[ωB97M-V/SMD//B3LYP-D4] the aqueous oxidation of the Si-Si bond of SiF-Si at a corner of a ten-atom cage cut from silicon and capped with H, as on a (111) face (a cluster model of silicon) by H2O2 with NH3, 3 further explicit waters, etchant at 1 mol/L, its parts already together, multistep oxidation (remark: this method missed its lab check): electronic energy of the reactant complex relative to the separated reactants = -28.5 kJ/mol, electronic energy of the first transition state relative to the separated reactants (Si-O forms and H transfer) = -8.4 kJ/mol, electronic energy of the intermediate relative to the separated reactants (adduct) = -46.7 kJ/mol, electronic energy of the second transition state relative to the separated reactants (Si-O forms, Si-Si breaks, O-O breaks and H transfer) = -28.7 kJ/mol, electronic energy of the product complex relative to the separated reactants = -567.0 kJ/mol
[LAK on r2SCAN geometries] amorphous Ga-Zn-O with Ga:Zn = 5:1, O atom (bonded to 3 Ga at 1.79 to 1.93 Å), sample 8, generated by quenching, no defect introduced (remark: such values missed their lab check; a learned potential made the glass): quadrupole coupling C_Q of ¹⁷O = 4.94 MHz